{"formula": "bare TiN(100) compared with a-Si3N4 terminated by 4.3 NH2 and 4.3 NH groups per nm²", "case": "initial uptake of bis(ethylcyclopentadienyl)ruthenium after the inhibitor acetic acid (100 Pa; a full layer wherever it stays), precursor at 10 Pa", "xc": "transition-state theory on r2SCAN+rVV10 (no better than guessing on published processes)", "remark": "this method missed its lab check on sticking probabilities; first steps on ideal surfaces, not a film's selectivity; one patch of a glass that a learned potential made; the slab has a lower form; this approach missed its lab check on selectivity; uptake on Si3N4 may be too low; uptake on TiN(100) may be too low", "log10 of the uptake rate on TiN(100) over that on Si3N4 at 150 °C": -4.4, "log10 of the uptake rate on TiN(100) over that on Si3N4 at 250 °C": -3.5, "log10 of the uptake rate on TiN(100) over that on Si3N4 at 350 °C": -2.8}